Computed values

| crystal | space group | method | Js [T] |
|---|---|---|---|
| Pa3TeI7 | P3m1 | r²SCAN+rVV10 | 0.16 |